With r2SCAN, we obtain for tetragonal GeSi3C4 (#115) (-3% uniaxial strain along [001]) a strain energy Es of 9.626 meV atom⁻¹ and a uniaxial tensile stress (negative in compression) of -9.334 GPa.
Calculations on monoclinic LaScTa2O8 (#5) (-3% biaxial strain in the (100) plane, other dimensions held) with PET-MAD-S 1.6+D3(BJ) (machine-learned potential) yield a strain energy Es of 27.76 meV atom⁻¹ and an average in-plane stress (σxx + σyy)/2 (tensile > 0) of -12.96 GPa.
With r2SCAN+D3(BJ), we obtain for monoclinic Zn6Te5S (#8) (+2% biaxial strain in the (001) plane, other dimensions held) a strain energy Es of 7.137 meV atom⁻¹ and an average in-plane stress (σxx + σyy)/2 (tensile > 0) of 2.046 GPa.
Calculations on gamma-cesium lead iodide (-2.4% uniaxial strain along [100], other dimensions held) with r2SCAN+rVV10 yield a strain energy Es of 1.835 meV atom⁻¹ and a uniaxial tensile stress (negative in compression) of -0.571 GPa.
With r2SCAN+rVV10, we obtain for monoclinic MgZnPbSnS4 (#10) (+2.4% uniaxial strain along [010], other dimensions held) a strain energy Es of 3.769 meV atom⁻¹ and a uniaxial tensile stress (negative in compression) of 2.334 GPa.
Calculations on double perovskite strontium aluminum tantalate (-1.2% uniaxial strain along [001]) with LDA yield a strain energy Es of 1.575 meV atom⁻¹ and a uniaxial tensile stress (negative in compression) of -3.747 GPa.
With r2SCAN, we obtain for tetragonal bismuth oxyselenide (#139) (+2.4% shear strain between [100] and [001]) a strain energy Es of 0.332 meV atom⁻¹ and a shear stress of 0.252 GPa.
Calculations on rhombohedral Ga3Al2PAs4 (#160) (-0.8% uniaxial strain along [11-20]) with PBEsol yield a strain energy Es of 0.512 meV atom⁻¹ and a uniaxial tensile stress (negative in compression) of -0.927 GPa.
Calculations on InAlPAs (P3m1) (+4.5% shear strain between [1-100] and [0001]) with PET-MAD-S 1.6 (machine-learned potential) yield a strain energy Es of 4.114 meV atom⁻¹ and a shear stress of 1.245 GPa.
Calculations on alpha-quartz GeO2 (P3121) (+3% biaxial strain in the (0001) plane, other dimensions held) with rigid-ion Morse (force field) (remark: doubtful) yield a strain energy Es of 7.622 meV atom⁻¹ and an average in-plane stress (σxx + σyy)/2 (tensile > 0) of 3.796 GPa.
Calculations on orthorhombic zirconium germanate (#65) (+3% biaxial strain in the (001) plane) with WC yield a strain energy Es of 21.48 meV atom⁻¹ and an average in-plane stress (σxx + σyy)/2 (tensile > 0) of 10.01 GPa.
Calculations on orthorhombic lanthanum tantalate (-3% biaxial strain in the (100) plane) with PET-MAD-S 1.6 (machine-learned potential) yield a strain energy Es of 16.91 meV atom⁻¹ and an average in-plane stress (σxx + σyy)/2 (tensile > 0) of -7.059 GPa.
Calculations on cubic tantalum (#229) (+2% uniaxial strain along [001]) with EAM (force field) yield a strain energy Es of 3.466 meV atom⁻¹ and a uniaxial tensile stress (negative in compression) of 3.204 GPa.
With PBEsol, we obtain for Rb2TeO2F4 (I4/m) (-2.4% uniaxial strain along [001]) a strain energy Es of 0.645 meV atom⁻¹ and a uniaxial tensile stress (negative in compression) of -0.435 GPa.
With r2SCAN, we obtain for InGaZnO4 (R3m) (+1.5% shear strain between [0001] and [11-20]) a strain energy Es of 0.511 meV atom⁻¹ and a shear stress of 0.952 GPa.
Calculations on SrCaAl2Si2O8F2 (C2) (-1.5% biaxial strain in the (010) plane) with r2SCAN yield a strain energy Es of 4.464 meV atom⁻¹ and an average in-plane stress (σxx + σyy)/2 (tensile > 0) of -4.404 GPa.
Calculations on CsTiO6I (P312) (-2% biaxial strain in the (0001) plane) with r2SCAN yield a strain energy Es of 9.574 meV atom⁻¹ and an average in-plane stress (σxx + σyy)/2 (tensile > 0) of -4.456 GPa.
Calculations on SrHfV2O8 (C2/m) (-0.75% uniaxial strain along [001]) with r2SCAN yield a strain energy Es of 0.240 meV atom⁻¹ and a uniaxial tensile stress (negative in compression) of -0.657 GPa.
With PBEsol, we obtain for tetragonal MgZnO2 (#129) (-3% biaxial strain in the (001) plane) a strain energy Es of 18.06 meV atom⁻¹ and an average in-plane stress (σxx + σyy)/2 (tensile > 0) of -10.24 GPa.
With HSE06, we obtain for SrCaY2Au4Zn4 (C2/m) (+2.4% biaxial strain in the (001) plane, other dimensions held) a strain energy Es of 10.61 meV atom⁻¹ and an average in-plane stress (σxx + σyy)/2 (tensile > 0) of 2.960 GPa.
Calculations on orthorhombic B3N2P (#44) (-0.5% biaxial strain in the (100) plane) with SCAN+rVV10 yield a strain energy Es of 1.016 meV atom⁻¹ and an average in-plane stress (σxx + σyy)/2 (tensile > 0) of -3.898 GPa.
With r2SCAN, we obtain for tetragonal copper(I) tetraiodomercurate(II) (+1.5% uniaxial strain along [001]) a strain energy Es of 0.355 meV atom⁻¹ and a uniaxial tensile stress (negative in compression) of 0.231 GPa.
Calculations on tetragonal In2GaP2As (#119) (+3% biaxial strain in the (001) plane) with r2SCAN yield a strain energy Es of 12.97 meV atom⁻¹ and an average in-plane stress (σxx + σyy)/2 (tensile > 0) of 2.755 GPa.
With rigid-ion Morse (force field), we obtain for rhombohedral MgAl2SnO6 (#146) (+1.5% biaxial strain in the (0001) plane, other dimensions held) a strain energy Es of 6.937 meV atom⁻¹ and an average in-plane stress (σxx + σyy)/2 (tensile > 0) of 7.319 GPa.
With BEEF-vdW, we obtain for tetragonal InAlN2 (#122) (-1.5% uniaxial strain along [001]) a strain energy Es of 1.105 meV atom⁻¹ and a uniaxial tensile stress (negative in compression) of -1.715 GPa.
With PET-OMAD-S (machine-learned potential), we obtain for NbPtGa (F-43m) (+2% uniaxial strain along [001]) a strain energy Es of 2.803 meV atom⁻¹ and a uniaxial tensile stress (negative in compression) of 2.504 GPa.
Calculations on RbScGeCl6 (P312) (-1.5% biaxial strain in the (10-10) plane) with PBEsol yield a strain energy Es of 0.799 meV atom⁻¹ and an average in-plane stress (σxx + σyy)/2 (tensile > 0) of -0.281 GPa.
Calculations on tetragonal AlBP2 (#115) (-1% uniaxial strain along [110]) with r2SCAN+D3(BJ) yield a strain energy Es of 0.712 meV atom⁻¹ and a uniaxial tensile stress (negative in compression) of -1.403 GPa.
With PBEsol, we obtain for trigonal Pb2SnSe2Te (#164) (+4.5% biaxial strain in the (10-10) plane) a strain energy Es of 27.61 meV atom⁻¹ and an average in-plane stress (σxx + σyy)/2 (tensile > 0) of 3.212 GPa.
Calculations on rhombohedral HfSeH2 (#166) (-1% biaxial strain in the (0001) plane) with rev-vdW-DF2 yield a strain energy Es of 2.102 meV atom⁻¹ and an average in-plane stress (σxx + σyy)/2 (tensile > 0) of -2.615 GPa.
With PET-OMAD-S (machine-learned potential), we obtain for Ga2CS (I-42d) (-3.6% biaxial strain in the (100) plane) a strain energy Es of 24.61 meV atom⁻¹ and an average in-plane stress (σxx + σyy)/2 (tensile > 0) of -7.252 GPa.
Calculations on monoclinic In3AsS3 (#8) (+1.5% uniaxial strain along [001]) with r2SCAN yield a strain energy Es of 0.956 meV atom⁻¹ and a uniaxial tensile stress (negative in compression) of 0.728 GPa.